{"compound": "h-boron nitride", "space_group": "P63/mmc, #194", "system": "Be_{B}–Be_{B} complex, at the measured lattice, charge +1, spin 3/2, about C1 symmetry, nucleus: B with 3 N at 1.43 to 1.45 Å, 1.43 Å from the atom with the most spin", "method": "HSE06", "remark": "in a test radical the isotropic part was over 25% off the all-electron value", "principal ¹¹B hyperfine value (smallest in size) [MHz]": -6.04, "principal ¹¹B hyperfine value (middle in size) [MHz]": -9.68, "principal ¹¹B hyperfine value (largest in size) [MHz]": -10.7, "core-polarization part of the isotropic ¹¹B hyperfine coupling [MHz]": 0.81}